Computed values

## SrCaPCl (space group P4/mmm, No. 123)
DFT-r2SCAN results
formation energy: -1.8 eV/atom

## PdNi (space group R-3m), (11-20) surface, 4.0 Å film
DFT-PBE results
magnetization M: 0.6 μB/atom

## cristobalite-type AlPO4 (space group I-4, No. 82), (100) facet, film 10.2 angstroms in thickness
DFT-PBE results
surface formation energy: 1.1 J m-2

## Sn2Si3CGe4 (space group Cm, No. 8)
DFT-PBE results
mean atomic volume: 22 A^3/atom

## CrSi (space group P213), (001) surface, 9.1 Å film
SevenNet-0 (machine-learned potential) results
surface formation energy: 1.8 J m-2

## NbS2Cl2 (space group C2/m), neutral Nb interstitial, 30-atom cell
PBE+D3(BJ) results
net spin magnetisation per cell: 0.999 μ_B
maximum site-projected spin moment: 0.651 μ_B

## GeO2 (space group P43212, No. 96), (001) facet, film 9.1 angstroms in thickness
SevenNet-l3i5 (machine-learned potential) results
surface formation energy: 1.4 J m-2

## corundum-type In2O3 (space group R-3c), (10-11) surface, 4.6 Å film
PET-MAD-S 1.6 (machine-learned potential) results
surface formation energy: 1.4 J m-2

## SrAgNiAs2 (space group I-4m2, No. 119), P_As, 25% P doping, +2% biaxial strain in the (001) plane
DFT-PBE results
electronic density of states near the Fermi level (within about 0.4 eV): 0.356 states/eV per atom

## Co3Ag (space group I4/mmm, No. 139)
MACE-MPA-0 (machine-learned potential) results
isotropic shear modulus μ (Hill approximation): 55.59 GPa
VRH-averaged elastic modulus E: 150.0 GPa
c11: 197.3 GPa
c12: 159.5 GPa
c13: 137.7 GPa
c33: 228.8 GPa

## Zr4CN3 (space group Pm-3m, No. 221)
DFT-PBEsol results
formation energy referenced to the Fm-3m phases of ZrN and ZrC: -26.98 meV atom⁻¹

## B4P3N (space group P-43m)
DFT-PBEsol results
calculated band gap E_g: 0.5 eV

## C54 TiSi2 (space group Fddd, No. 70), (100) facet, film 3.6 angstroms in thickness
DFT (LDA) results
surface formation energy: 2.3 J m-2

## In3GaAl2P6 (space group P1, No. 1)
PET-OMAD-S (machine-learned potential) results
isotropic shear modulus μ (Hill approximation): 34.46 GPa
VRH-averaged elastic modulus E: 89.30 GPa
highest phonon frequency at q = 0 for the cell used in the calculation: 424.1 cm-1
formation energy referenced to the Imm2 phases of Ga2AlP3 and In2AlP3: 5.455 meV atom⁻¹

## B20 AlPt (space group P213, No. 198), neutral V_Al, Pt-rich limit, 32-atom supercell
DFT-PBEsol results
defect formation energy: 1.2 eV

## WRu3 (space group P63/mmc), (0001) surface, 8.6 Å film
WC results
electronic density of states near the Fermi level (within about 0.2 eV): 1.022 states/eV per atom

## ZrSnSe4 (space group P2/m, No. 10)
DFT-PBE results
remark: doubtful: it includes the strain energy of another functional's geometry
formation energy: -0.8 eV/atom

## Ba3Ac (space group P63/mmc, No. 194)
DFT-r2SCAN results
electronic density of states near the Fermi level (within about 0.4 eV): 1.760 states/eV per atom

## MgGeO2 (space group Pnma, No. 62), (001) facet, film 10.1 angstroms in thickness
DFT-PBEsol results
ionisation energy: 5.5 eV

## SnPb3C2Ge2 (space group P3m1, No. 156)
DFT-r2SCAN results
calculated band gap E_g: 0.0 eV

## Mo2CuAl5 (space group P4/mmm, No. 123), Hg_Al (next to 6 Al, 2 Cu and 4 Mo), 20% Hg-doped
DFT-r2SCAN results
remark: doubtful
electronic density of states near the Fermi level (within about 0.4 eV): 0.401 states/eV per atom

## PdNi5, (100)-cut slab, ≈8-Å-thick layer, film plane {110} in the underlying cubic frame, outermost Ni exchanged for Mn
DFT-PBEsol results
average nearest-neighbor distance: 2.446 Å
thickness between the outermost atoms: 6.376 Å
distance from a substituted site to the nearest host atom in the film: 2.418 Å

## Hf2ZrSe6, sheet
DFT-PBE results
calculated band gap E_g: 0.5 eV

## BN (space group P-6m2, No. 187), 2D sheet, 2-layer slab
r²SCAN+rVV10 results
remark: doubtful
electron affinity: 1.0 eV
experiment: BN (cubic, F-43m): electron affinity = -0.3 eV